First-principles data

ordered BeSiAs$_{1.5}$P$_{0.5}$ (space group C2, No. 5), T/K = 600 by r2SCAN => phonon thermal conductivity (κ$_{ph}$) 37 W/m-K, lattice thermal conductivity κ$_{pure}$ of isotopically pure material 37 W/m-K, lattice thermal conductivity including grain-boundary scattering (100 nm grains) 13 W/m-K, lattice contribution to the thermal diffusivity 17 mm²/s, constant-volume heat capacity 2.13 MJ/(m³ K), heat-capacity-weighted anharmonic phonon linewidth as a percentage of frequency 0.76
chalcopyrite BeSnAs$_2$, T/K = 600 by r2SCAN => phonon thermal conductivity (κ$_{ph}$) 11 W/m-K, lattice thermal conductivity κ$_{pure}$ of isotopically pure material 12 W/m-K, lattice thermal conductivity including grain-boundary scattering (100 nm grains) 5.3 W/m-K, lattice contribution to the thermal diffusivity 6.4 mm²/s, constant-volume heat capacity 1.80 MJ/(m³ K), heat-capacity-weighted anharmonic phonon linewidth as a percentage of frequency 0.83